With HSE06, we obtain for a Sb-for-Sn substitution complexed with an Al-for-Sn substitution (SbSn–AlSn) in rutile SnO2 (P42/mnm) (charge +1, spin 1/2, about C1 symmetry, nucleus: Sn with 6 O at 2.03 to 2.22 Å, 2.22 Å from the atom with the most spin, the lower in isotropic coupling's size of 2 such) (remark: the isotropic part lacks core polarization) an A(¹¹⁹Sn) principal value (smallest in magnitude) of 99.5 MHz, a ¹¹⁹Sn HFC tensor principal value (second largest in magnitude) of 104 MHz and an A(¹¹⁹Sn) principal value (largest in magnitude) of 121 MHz.